First-principles data

H interstitial near the interface of SiO2 on both c-plane faces of 4H-SiC (model no. 3), interface 1, 4H-SiC(0001) (Si face) against a-SiO2, site 5.0 Å into the SiO2, nearest neighbours 1 O for charge +1 and 1 Si for charge -1 | hybrid DFT (HSE06) (remark: one site in one model; a metastable level; this method missed its lab check) | (0/-1) charge transition level above the VBM of amorphous SiO2: 4.15 eV | (0/-1) charge transition level below the CBM of amorphous SiO2: 3.32 eV